DFT results

| formula | space group | system | functional | ΔV per Cu atom [Å3] |
|---|---|---|---|---|
| C$_{6}$Zr$_{7}$ | C2/m, no. 12 | dilute Cu impurity | r²SCAN | 9.1 |